Computed values

## Al/Cu-terminated θ-CuAl₂(101) slab with adsorbed CH₃C, surface cell area 1.41 nm²
optB88-vdW//rev-vdW-DF2 results
remark: not checked against measurements; the surface itself rearranges
ΔE_f per adsorbate at 2.8 nm^-2 vs. CH₄(g) and H₂(g), mean: 2.27 eV
ΔE_f per adsorbate at 4.3 nm^-2 vs. CH₄(g) and H₂(g), mean: 2.27 eV
ΔE_f per adsorbate at 5.7 nm^-2 vs. CH₄(g) and H₂(g), mean: 2.26 eV
ΔE_f per adsorbate at 8.5 nm^-2 vs. CH₄(g) and H₂(g), mean: 2.38 eV
ΔE_f per adsorbate at 9.9 nm^-2 vs. CH₄(g) and H₂(g), mean: 2.49 eV

## an adlayer of atomic O on Al/Ru-terminated RuAl(110), 1.01 nm² cell
RPBE//rev-vdW-DF2 results
remark: not checked against measurements; the surface itself rearranges; at best metastable in rev-vdW-DF2; may be far too high, as forms that rebuild the surface were set aside
E_form per adsorbate (mean, 15.8 nm⁻², O₂(g) reference): -2.36 eV